{"formula": "CsAgZn12Al2", "sg": "P321", "xc": "r2SCAN+rVV10", "ρ_calc [g cm⁻³]": 6.09, "energy above the lowest-energy combination of other phases [meV/atom]": 42, "density of states at the Fermi level [per eV per atom]": 0.24}